First-principles data

Formula  Space group  System  Method  Result
Au<sub>3</sub>Rb<sub>5</sub>O<sub>2</sub> (100) surface  Pbam, no. 55  film thickness 14.6 Å  DFT-HSE06  ⟨d<sub>NN</sub>⟩ 2.701 angstrom; distance between the top and bottom atomic planes of the slab 14.48 angstrom; smallest interatomic separation 1.950 angstrom
ZrYAs  -  (100) thin film, approximately 8 Å thick, indexed in the ordered unit cell, with Dy on the outermost Y sites  DFT-PBEsol  ⟨d<sub>NN</sub>⟩ 2.838 angstrom; out-of-plane distance between the outermost atoms 6.316 angstrom; substituent–host NN distance in the slab 2.937 angstrom
Mn2ZnC  -  (11-20) film, about 8 Å thick (on the ordered crystal's own axes), with Cu for the outermost Mn  DFT-PBEsol  ⟨d<sub>NN</sub>⟩ 2.030 angstrom; out-of-plane distance between the outermost atoms 6.959 angstrom; substituent–host NN distance in the slab 1.946 angstrom
RuAs<sub>3</sub> (001) surface  P-1, no. 2  film thickness 3.9 Å  DFT-r2SCAN  ⟨d<sub>NN</sub>⟩ 2.395 angstrom; distance between the top and bottom atomic planes of the slab 3.251 angstrom; smallest interatomic separation 2.311 angstrom
SnInMg<sub>2</sub>Sr (100) surface  I4mm, no. 107  film thickness 7.0 Å  DFT-r2SCAN  ⟨d<sub>NN</sub>⟩ 2.981 angstrom; distance between the top and bottom atomic planes of the slab 5.066 angstrom; smallest interatomic separation 2.771 angstrom
Ga<sub>3</sub>Ni<sub>2</sub>Ca<sub>2</sub> (100) surface  C2/m, no. 12  film thickness 13.4 Å  DFT-r2SCAN  ⟨d<sub>NN</sub>⟩ 2.523 angstrom; distance between the top and bottom atomic planes of the slab 11.71 angstrom; smallest interatomic separation 2.388 angstrom
Bi<sub>2</sub>ZnF<sub>8</sub> (010) surface  C2/m, no. 12  film thickness 7.3 Å  DFT-HSE06  ⟨d<sub>NN</sub>⟩ 2.094 angstrom; distance between the top and bottom atomic planes of the slab 6.110 angstrom; smallest interatomic separation 1.947 angstrom
Sc<sub>6</sub>Se<sub>5</sub>S (010) surface  C2/m, no. 12  film thickness 17.1 Å  DFT-r2SCAN  ⟨d<sub>NN</sub>⟩ 2.566 angstrom; distance between the top and bottom atomic planes of the slab 15.60 angstrom; smallest interatomic separation 2.420 angstrom
SrNi2ZnF8  Cmmm  (100) surface, 10.2 Å film  DFT-HSE06  ⟨d<sub>NN</sub>⟩ 2.011 angstrom; distance between the top and bottom atomic planes of the slab 9.569 angstrom; smallest interatomic separation 1.902 angstrom
Cl4Cu2KLi  I222, No. 23  (001) surface plane, d_slab = 12.0 Å  DFT-HSE06  ⟨d<sub>NN</sub>⟩ 2.324 angstrom; distance between the top and bottom atomic planes of the slab 11.02 angstrom; smallest interatomic separation 2.134 angstrom
In<sub>3</sub>ZnAg<sub>3</sub> (0001) surface  P6<sub>3</sub>/mmc, no. 194  film thickness 6.7 Å  DFT-r2SCAN  ⟨d<sub>NN</sub>⟩ 2.759 angstrom; distance between the top and bottom atomic planes of the slab 4.369 angstrom; smallest interatomic separation 2.727 angstrom
CoCaTeO<sub>5</sub> (010) surface  C2/c, no. 15  film thickness 9.2 Å  DFT-HSE06  ⟨d<sub>NN</sub>⟩ 1.916 angstrom; distance between the top and bottom atomic planes of the slab 7.995 angstrom; smallest interatomic separation 1.741 angstrom